First-principles data

WC gives Au<sub>3</sub>Sn<sub>4</sub> (C2/m) a formation enthalpy of -0.12 eV atom⁻¹. DFT-r2SCAN gives YZnP (P-6m2) a formation enthalpy of -0.95 eV atom⁻¹. vdW-DF2 predicts that KGaSiS<sub>4</sub> (I-4) has a formation enthalpy of -1.00 eV atom⁻¹. DFT-PBEsol gives AuCu (P-6m2) a formation enthalpy of 0.03 eV atom⁻¹. Experimentally, AuCu (AuCu I, P4/mmm) has a formation enthalpy of -17.9 kJ/mol (298 K). DFT-HSE06 predicts that ZrZn<sub>2</sub>Ge (I4/mmm) (remark: doubtful: it includes the strain energy of another functional's geometry) has a formation enthalpy of -0.34 eV atom⁻¹. MS0 predicts that AuNi5Sn2 (I4/mmm) (remark: doubtful: it includes the strain energy of another functional's geometry) has a formation enthalpy of -0.11 eV atom⁻¹. mBEEF predicts that MgAgZn (Imma) has a formation enthalpy of -0.24 eV atom⁻¹. MACE-MPA-0 (machine-learned potential) predicts that strontium metatantalate (SrTa<sub>2</sub>O<sub>6</sub>) (P4/mmm) has a formation enthalpy of -3.18 eV atom⁻¹. PET-MAD-S 1.6 (machine-learned potential) predicts that TiAlC (P4/nmm) has a formation enthalpy of -0.64 eV atom⁻¹. MACE-MPA-0 (machine-learned potential) gives L12 TiNi<sub>3</sub> a formation enthalpy of -0.46 eV atom⁻¹. As measured, TiNi3 (P63/mmc) has a formation enthalpy of -138.8 kJ/mol (298 K). r2SCAN+SOC gives CsCu<sub>2</sub>Cl<sub>2</sub>I (P2<sub>1</sub>/m) a formation enthalpy of -1.09 eV atom⁻¹. DFT-HSE06 predicts that CaCu<sub>2</sub>SiSe<sub>4</sub> (I-42m) has a formation enthalpy of -0.84 eV atom⁻¹. SevenNet-0 (machine-learned potential) gives LiCuSc<sub>2</sub>Te<sub>4</sub> (I-42m) a formation enthalpy of -0.88 eV atom⁻¹. DFT-PBEsol predicts that InAlAsSb (R3m) has a formation enthalpy of -0.14 eV atom⁻¹. DFT-PBEsol gives MgCd<sub>2</sub>Se<sub>3</sub> (P6<sub>3</sub>mc) a formation enthalpy of -0.78 eV atom⁻¹. DFT-r2SCAN predicts that MgHg<sub>2</sub>Zn<sub>2</sub>O<sub>5</sub> (R3m) has a formation enthalpy of -1.26 eV atom⁻¹.